## Zn segregated to the coincidence interface between Cu(111) and C-terminated 3C-SiC(-1-1-1), ground-state solute site, one solute per 0.72 nm² of interface, lattice-matched at 13:9 surface cells with a 13.9° twist, SiC strained by -1.4% and -1.4%
DFT-r2SCAN results
remark: an idealized interface, with no sites tried inside the SiC
smallest Zn-C spacing around the Zn solute: 2.30 Å
smallest Zn-Cu spacing around the Zn solute: 2.42 Å
smallest Zn-Si spacing around the Zn solute: 2.78 Å
net Bader charge of the Zn solute: 0.54 e
zinc solute atomic volume from Voronoi analysis: 11.6 Å^3